According to r²SCAN+rVV10, a free-standing (101) film of 6 cation layers cut from rutile (P42/mnm) SnO2 (with 1 NH3 taken up on each face per 27 Å² cell) (remark: not checked against measurements) has an eff. coordination no., cation layer 1 from the surface, avg. of both faces of 5.4, an eff. coordination no., cation layer 2 from the surface, avg. of both faces of 6.0 and an eff. coordination no., cation layer 3 from the surface, avg. of both faces of 6.0.

At the r²SCAN+rVV10 level, a free-standing (-111) film of 5 cation layers cut from monoclinic (P21/c) ZrO2 (with 6 H2O taken up on each face per 44 Å² cell) (remark: not checked against measurements) shows an eff. coordination no., cation layer 1 from the surface, avg. of both faces of 6.8, an eff. coordination no., cation layer 2 from the surface, avg. of both faces of 6.7 and an eff. coordination no., cation layer 3 from the surface, avg. of both faces of 6.7.